First-principles data

We ran r²SCAN on Hg₂ZnSb₂ (space group No. 156) and found that its density of states within about 0.2 eV of the Fermi level is 0.385 states/eV per atom.
When SrCa4Ag5 (space group P4/mmm) (+1% biaxial strain in the (001) plane) is calculated with mTASK, the density of states within about 0.2 eV of the Fermi level is 0.616 states/eV per atom.
We ran r²SCAN on WMoIrCu (space group No. 25) (under an applied pressure of 5 GPa) and found that its density of states within about 0.2 eV of the Fermi level is 0.626 states/eV per atom and its mean Fermi velocity is 4.357 10⁵ m/s.
We ran HLE17 on Hf₄Co (space group No. 72) and found that its density of states within about 0.2 eV of the Fermi level is 1.171 states/eV per atom.
We ran r²SCAN on Cr₂Ga (space group No. 140) (remark: doubtful: it relaxed to a cell whose proportions differ from the given one's by over 8%) and found that its density of states within about 0.2 eV of the Fermi level is 0.622 states/eV per atom.
When NbMoIr₆ (space group No. 187) is calculated with WC (remark: doubtful: the average over energy may be far from the value at the Fermi level itself, and can even change the other way), the density of states within about 0.2 eV of the Fermi level is 0.493 states/eV per atom.
When Y₂Co₅P₂ (space group No. 123) (biaxially strained by +1.5% in the (001) plane) is calculated with GGA-PBEsol, the density of states within about 0.2 eV of the Fermi level is 0.658 states/eV per atom, the spin polarisation near the Fermi level is -34.43 %, the largest spin moment on one atom is 0.470 μB, the energy relative to the unstrained cell is 4.774 meV/atom and the mean in-plane stress, positive in tension is 3.699 GPa.
When WNb₂S₆ (space group No. 187) (under an applied pressure of 0.5 GPa) is calculated with GFN1-xTB (tight binding) (remark: doubtful: it relaxed to a cell whose proportions differ from the given one's by over 8%), the density of states within about 0.2 eV of the Fermi level is 0.547 states/eV per atom.
When Fe4STe3 (space group P4mm) is calculated with r²SCAN+rVV10, the density of states within about 0.2 eV of the Fermi level is 0.683 states/eV per atom, the spin polarisation near the Fermi level is -5.20 % and the largest spin moment on one atom is 2.970 μB.
We ran GGA-PBEsol on Pb₂CaNBi (space group No. 123) and found that its density of states within about 0.2 eV of the Fermi level is 0.380 states/eV per atom.
When FePt₂Pd (space group No. 47) (in the FePt₂Ni lattice) is calculated with vdW-DF-cx, the density of states within about 0.2 eV of the Fermi level is 0.971 states/eV per atom, the mean Fermi velocity is 3.655 10⁵ m/s, the spin polarisation near the Fermi level is 6.47 % and the largest spin moment on one atom is 2.939 μB.
When TiSb₃P (space group No. 6) (ε = +3% along [010], all other strain components zero) is calculated with GGA-PBEsol, the density of states within about 0.2 eV of the Fermi level is 0.716 states/eV per atom and the uniaxial stress, positive in tension is 2.719 GPa.
When TiZnIn (space group No. 194) is calculated with PBEsol+SOC, the density of states within about 0.2 eV of the Fermi level is 0.557 states/eV per atom.
We ran LDA on Hf₂CrMn (space group No. 225) (under uniaxial strain of -1% in the [111] direction) and found that its density of states within about 0.2 eV of the Fermi level is 1.383 states/eV per atom, its mean Fermi velocity is 3.377 10⁵ m/s, its spin polarisation near the Fermi level is -44.05 %, its largest spin moment on one atom is 1.428 μB, its energy relative to the unstrained cell is 0.757 meV/atom and its uniaxial stress, positive in tension is -1.380 GPa.
When Co₃CuNi₂ (space group No. 156) is calculated with r²SCAN, the density of states within about 0.2 eV of the Fermi level is 0.831 states/eV per atom, the spin polarisation near the Fermi level is -67.55 % and the largest spin moment on one atom is 1.869 μB.
When Cu3AsTe4 (space group I-42m) (+1.5% shear strain between [110] and [001]) is calculated with HSE06, the density of states within about 0.2 eV of the Fermi level is 0.129 states/eV per atom.
When Hf₄TiMo (space group No. 38) (under an applied pressure of 8 GPa) is calculated with r²SCAN, the density of states within about 0.2 eV of the Fermi level is 1.059 states/eV per atom.
When Bi₂O₂Te (space group No. 139) is calculated with r²SCAN+SOC, the density of states within about 0.2 eV of the Fermi level is 0.047 states/eV per atom.
When BaAg2TlSe4 (space group I-42m) is calculated with r²SCAN, the density of states within about 0.2 eV of the Fermi level is 0.257 states/eV per atom.
When Zr₂PbC MAX phase is calculated with LDA, the density of states within about 0.2 eV of the Fermi level is 0.434 states/eV per atom.
When Hf₂TiSe₃Te₃ (space group No. 8) is calculated with SCAN, the density of states within about 0.2 eV of the Fermi level is 0.197 states/eV per atom.
We ran TM on Sc₂FeTl₄Sn₂ (space group No. 139) (remark: doubtful: the cell isn't fully relaxed) and found that its density of states within about 0.2 eV of the Fermi level is 0.510 states/eV per atom, its spin polarisation near the Fermi level is -1.01 % and its largest spin moment on one atom is 1.999 μB.
When WMn₂AlB₄ (space group No. 47) is calculated with BEEF-vdW, the density of states within about 0.2 eV of the Fermi level is 0.388 states/eV per atom, the spin polarisation near the Fermi level is 3.80 % and the largest spin moment on one atom is 1.464 μB.
We ran HSE06 on Co2Pt3Ni2 (space group I4mm) (+2.4% uniaxial strain along [110], other dimensions held) (remark: doubtful: the cell isn't fully relaxed) and found that its density of states within about 0.2 eV of the Fermi level is 0.380 states/eV per atom, its spin polarisation near the Fermi level is -35.05 %, its largest spin moment on one atom is 2.482 μB, its energy relative to the unstrained cell is -2.845 meV/atom and its uniaxial stress, positive in tension is 4.159 GPa.